Task: estimate the r²SCAN result for Ca5V3O13 in #174.
Answer: volume 14.0 Å³ per atom

Task: estimate the r²SCAN result for a H(i) center in ScTi2NbN4 in #65.
Answer: change of the cell's net moment with one H atom added 0.00 μB

Q: What does r²SCAN give for the (1 1 1) surface plane of CuPb2Bi2 in #100?
A: The surface energy is 0.34 J/m².

Q: What does the study of a defect (r2SCAN, against HSE06's band edges) give for a H(i) center in ZnBe3Te4 in #186?
A: The defect's formation energy in mid-gap, under the growth that favours it is 1.60 eV.